Simulation summary

According to DFT (r2SCAN), yttrium incorporated on the silicon sublattice (Y$_{Si}$) in β-silicon carbide (electrically neutral, paramagnetic with 1 unpaired e⁻) has an on-site force constant of Y along the softest direction of 18.1 eV/Å², an on-site force constant of Y along the intermediate principal axis of 18.1 eV/Å² and a largest eigenvalue of the on-site force-constant matrix of Y of 22.4 eV/Å².